Computed values

formula & space group & case & method & remark & result & experimental value \\
\hline
WSe2 & - & sheet, +0.5% biaxial strain in its plane & r²SCAN+rVV10 & - & average electron effective mass 0.32 mₑ & - \\
ordered Cd0.25Hg0.25Zn0.5S & Cm, No. 8 & at 3 GPa & Stillinger-Weber (force field) & - & volume per atom 21.5 Å3/atom & - \\
Ag2La & P6/mmm, No. 191 & on the lattice of LaCu2 & PET-OMat-S (machine-learned potential) & - & lowest zone-center optical phonon frequency (negative if imaginary) 39.99 1/cm & - \\
WNbS2Se2 & - & 2D slab, +0.75% biaxial strain in its plane & r²SCAN+SOC & - & density of states within about 0.2 eV of the Fermi energy 0.479 states/eV per atom & - \\
TiWO5 & Pmc21 & - & r2SCAN & - & calculated energy band gap 1.10 eV & - \\
CoSbO3 & P4mm, No. 99 & +1.6% biaxial strain in the (001) plane & rev-vdW-DF2 & - & cell parameter a 3.703 Å; length of lattice vector c 4.657 Å; crystallographic density Dx 5.946 g/cm^3; mean nearest-neighbour distance 1.939 Å; shortest bond length from O to its first coordination sphere 1.752 Å; largest O–ligand distance in the first coordination shell 2.211 Å & - \\
ordered Hf0.5Ti0.5Si & Pmc21, No. 26 & - & PBE & - & volume per atom 16.1 Å3/atom & - \\
Co2NCl & P3m1 & on the lattice of Co2NBr & PBEsol & doubtful & magnetic moment per atom 0.27 Bohr magnetons per atom & - \\
MoWO5 & I4mm & - & PBEsol & - & D(EF) 0.402 states/eV per atom & - \\
IrCo & R-3m & +2.4% uniaxial strain along [0001], other dimensions held & PBE & - & magnetic moment per atom 0.00 Bohr magnetons per atom & - \\
CuCo4AlSe8 & F-43m & - & PBE & - & cell parameter a 10.14 Å; crystallographic density Dx 6.108 g/cm^3; mean nearest-neighbour distance 2.396 Å & - \\
t-ZrO2 & - & +3.6% uniaxial strain along [110] & HSE06 & - & calculated energy band gap 5.34 eV & unstrained ZrO2 (tetragonal, P42/nmc): band gap 5.8 eV \\